Calculated properties

1. MgZr<sub>3</sub>C<sub>2</sub> [P6<sub>3</sub>/mmc], neutral antisite Mg on the Zr sublattice (Mg<sub>Zr</sub>) (6-fold site), 36-atom cell: r²SCAN+D3(BJ)-ATM D(E) averaged from about 0.4 eV below to about 0.4 eV above E<sub>F</sub> 0.548 states/eV per atom
2. Na2FeSe2 [Ibam]: HSE06 (remark: not the ground state; doubtful: the run may have ended in a false, metastable or unconverged electronic or spin state) calculated widest band gap in the vicinity of the Fermi level 1.833 eV, calculated HOMO-LUMO energy gap ΔE<sub>HL</sub> 1.833 eV
3. Mg<sub>2</sub>Zr<sub>2</sub>Zn, (001)-cut slab, about 10 Å thick (on the ordered crystal's own axes), with In for the outermost Mg: LDA D(E) averaged from about 0.2 eV below to about 0.2 eV above E<sub>F</sub> 1.122 states/eV per atom
4. Ag<sub>6</sub>Al (11-20) [R-3], 7.6 Å film: MACE-MPA-0 (machine-learned potential) surface energy 0.9 J/m²
5. CaCo<sub>4</sub>Sn<sub>6</sub> [I-42m]: r²SCAN+rVV10 volume 19 Å³/atom
6. SnPtS<sub>2</sub>Te<sub>2</sub> [Pm]: HSE06+D3(BJ) calculated widest band gap in the vicinity of the Fermi level 0.493 eV, calculated HOMO-LUMO energy gap ΔE<sub>HL</sub> 0.493 eV
7. LaYBi (100) [P4/nmm], 11.5 Å film: HISS (remark: doubtful: it includes the strain energy of another functional's geometry) surface energy 1.0 J/m²
8. K2NiF4-type Sr<sub>2</sub>VO<sub>4</sub>, Sb atom occupying a vanadium lattice site (Sb<sub>V</sub>), 1 in 5: PBEsol D(E) averaged from about 0.4 eV below to about 0.4 eV above E<sub>F</sub> 0.245 states/eV per atom, degree of spin polarisation around E<sub>F</sub> 77.17 %, net magnetic moment of the simulation cell (spin only) 4.674 μB, maximum local spin moment 0.888 μB
9. La<sub>2</sub>Ni<sub>2</sub>GeSi [P4mm], As atom occupying a Si lattice site (As<sub>Si</sub>), 1 in 4: HSE06 substitution energy E<sub>sub</sub> -1.1 eV
10. Ta<sub>7</sub>WC<sub>4</sub> [Pm], neutral C interstitial (C<sub>i</sub>), 24-atom cell: rMS-RPBEl D(E) averaged from about 0.4 eV below to about 0.4 eV above E<sub>F</sub> 0.322 states/eV per atom
11. Nb6PtGa [I4/mmm]: PBEsol lowest zone-centre optic mode frequency (negative when imaginary) 62.04 cm⁻¹
12. BaPt4Si4, (100) film, about 13 Å thick (on the ordered crystal's own axes), with Ir for the outermost Pt: mBEEF (remark: doubtful) D(E) averaged from about 0.2 eV below to about 0.2 eV above E<sub>F</sub> 0.321 states/eV per atom
13. Ca2Pt2GaSn3 [Cm], neutral Ga-on-Pt antisite (next to 3 Ca, 2 Ga and 4 Sn), 32-atom cell, from the pure elements: PBEsol (remark: doubtful) ΔE<sub>f</sub> 1.6 eV
14. wurtz-stannite AgCd<sub>2</sub>GaS<sub>4</sub>, Cu atom occupying a Cd lattice site (Cu<sub>Cd</sub>), 1 in 8: r2SCAN net magnetic moment of the simulation cell (spin only) 0.999 μB, maximum local spin moment 0.339 μB
15. beta-CoSO<sub>4</sub>, neutral O monovacancy (V<sub>O</sub>) (1-fold site), 48-atom cell: PBEsol+DMFT (remark: not the ground state) maximum long-time d-shell magnetic moment in the paramagnetic phase 2.890 μB, largest unscreened (instantaneous) d-shell local moment 2.912 μB
16. Ag2CuInSe4 [I-42m], (100) surface, 3.6 Å film: PBEsol electron affinity 5.6 eV
17. WMoAl<sub>10</sub> [P312], Cd atom occupying an Al lattice site (Cd<sub>Al</sub>) (site 1 of 5), 1 in 30: r2SCAN substitution energy E<sub>sub</sub> 1.5 eV
18. Pt2Si [P-62m], Al substituting for Pt (11-fold site), 16.7% Al: PBEsol D(E) averaged from about 0.4 eV below to about 0.4 eV above E<sub>F</sub> 0.235 states/eV per atom
19. YMo6Se8 [R-3], Br substituting for Se (next to 3 Mo and 1 Y), 1 in 16: GFN1-xTB (tight binding) D(E) averaged from about 0.4 eV below to about 0.4 eV above E<sub>F</sub> 0.844 states/eV per atom
20. AgAuSn [F-43m]: r²SCAN+D3(BJ) D(E) averaged from about 0.4 eV below to about 0.4 eV above E<sub>F</sub> 0.372 states/eV per atom
21. Sc<sub>2</sub>STe<sub>2</sub> [Cm]: HSE06 calculated E<sub>g</sub>^dir 0.717 eV
22. CoAl3 [P63/mmc], (0001) surface, 11.2 Å film: r2SCAN surface energy 1.7 J/m²
23. In<sub>2</sub>Cu<sub>2</sub>Hf<sub>2</sub>SeS<sub>5</sub> [Pm]: PBEsol ΔH<sub>f</sub> -0.9 eV atom⁻¹
24. Mg<sub>2</sub>LaCd<sub>3</sub> [Amm2]: PBEsol D(E) averaged from about 0.4 eV below to about 0.4 eV above E<sub>F</sub> 0.554 states/eV per atom